First-principles data

r2SCAN gives Al5As3S3 (space group Pmm2, #25) a refractive indices for light polarised (along a) of 2.502, a refractive indices for light polarised (along b) of 2.417 and a refractive indices for light polarised (along c) of 2.476. r2SCAN predicts that FeSrN2 (space group P2_1/c, #14) has a formation energy of -0.6 eV/atom. r2SCAN+rVV10 gives OsICl6 (space group C2/m) a field gradient Vzz (Os) of 27.1 ×10²¹ V/m², a field gradient's asymmetry (Os) of 0.02, a quadrupole coupling size (Os) of 564 MHz and a highest NQR line (Os) of 282 MHz. r2SCAN with HSE06 band edges predicts that Nb replacing Zr in ordered Hf0.75Zr0.25O2 (space group P-1, #2) has a transition level above valence band (+1/0) of 3.85 eV, a transition level below conduction band (+1/0) of 1.66 eV and a transition level below conduction band (0/-1) of 1.06 eV. r2SCAN predicts that skutterudite IrP3 (evaluated at temperature T = 300 K) has a lattice thermal conductivity in 100 nm grains of 12 W/(m K), an isochoric heat capacity of 2.08 MJ/(m³ K), a heat capacity weighted anharmonic linewidth percent of frequency of 0.26 and a cubic forces at classical thermal displacements percent of harmonic of 10. r2SCAN+rVV10 predicts that HgK2Rb2As2 (space group R-3m, #166) has a field gradient Vzz (Hg) of -71.0 ×10²¹ V/m², a field gradient's asymmetry (Hg) of 0.00, a quadrupole coupling size (Hg) of 665 MHz and a highest NQR line (Hg) of 332 MHz. r2SCAN with spin–orbit coupling predicts that FeNaO2 (space group P4_12_12, #92) has an orbital moments (spins along c, Fe) of 0.016 μB and an orbital moments (spins along a, Fe) of 0.016 μB. r2SCAN+rVV10 gives CeIBr (space group P63/mmc) a field gradient Vzz (I) of 6.51 ×10²¹ V/m², a field gradient's asymmetry (I) of 0.07, a quadrupole coupling size (I) of 108 MHz, a highest NQR line (I) of 32.5 MHz, a field gradient Vzz (Br) of -0.94 ×10²¹ V/m² and a field gradient's asymmetry (Br) of 0.02. r2SCAN+rVV10 predicts that AuK2Sb (space group Cmcm, #63) has a quadrupole coupling size (Au) of 631 MHz and a highest NQR line (Au) of 316 MHz. r2SCAN predicts that the TiCo2Ga/β-Ga2O3(100) contact has an interface energy of -0.43 J/m². r2SCAN+rVV10 predicts that Na2PbHgCl6 (space group R3) has a field gradient Vzz (Hg) of 3.10 ×10²¹ V/m², a field gradient's asymmetry (Hg) of 0.00, a quadrupole coupling size (Hg) of 29.0 MHz and a highest NQR line (Hg) of 14.5 MHz. r2SCAN with HSE06 band edges predicts that Sb replacing Sn in chalcopyrite SnZnN2 (in equilibrium with the host's decomposition products) (remark: further charges may be stable) has a formation energy with Fermi level in mid gap of 0.08 eV. r2SCAN+rVV10 with HSE06 band edges predicts that R-3m GeSb2Te4(0001) on P4/nmm BiOF(001) (remark: this method missed its lab check) has a conduction offset (film less substrate) of -1.23 eV. r2SCAN gives AuPd7Sb2 (space group I4/mmm, #139) a field gradient Vzz (Au) of 1.50 ×10²¹ V/m², a field gradient's asymmetry (Au) of 0.00, a quadrupole coupling size (Au) of 19.8 MHz and a highest NQR line (Au) of 9.92 MHz. r2SCAN gives Nb3V3Pt2 (space group R32) a field gradient Vzz (Pt) of 0.39 ×10²¹ V/m² and a field gradient's asymmetry (Pt) of 0.79. r2SCAN with spin–orbit coupling gives Au2HgF8 (space group P4/mcc, #124) a undoped carriers of each sign (900 K) of 2.8e+15 per cm³.